DFT results

| compound | symmetry | theory | result |
|---|---|---|---|
| KMgAsO4·6H2O | Pmn21 | r2SCAN+rVV10 shifted to the HSE06 gap | refractive index extrapolated to infinite wavelength 1.51; ε_inf 2.28; real refractive index (589 nm) 1.52; Δn (long-wavelength limit) 0.017; Δn at 589 nm 0.016; V-number 66 |
| Mg₄P₆N₁₂Te | I4̄3m | r2SCAN shifted to the HSE06 gap | refractive index extrapolated to infinite wavelength 1.96; ε_inf 3.84; real refractive index (589 nm) 2.00; V-number 39; direct-transition absorption onset at α = 1 × 10⁴ cm⁻¹ 6.14 eV; computed offset of the absorption onset above the band gap 0.05 eV |
| NaInTe | Cmcm | r2SCAN shifted to the HSE06 gap + SOC | refractive index extrapolated to infinite wavelength 3.94; ε_inf 15.6; real refractive index (589 nm) 2.81; Δn (long-wavelength limit) 2.687; Δn at 589 nm 1.635; direct-transition absorption onset at α = 1 × 10⁴ cm⁻¹ 0.43 eV |
| BaCoWO₆ | C2 | r2SCAN+U shifted to the HSE06 gap | refractive index extrapolated to infinite wavelength 2.20; ε_inf 4.85; real refractive index (589 nm) 2.34; Δn (long-wavelength limit) 0.193; Δn at 589 nm 0.262; V-number 11 |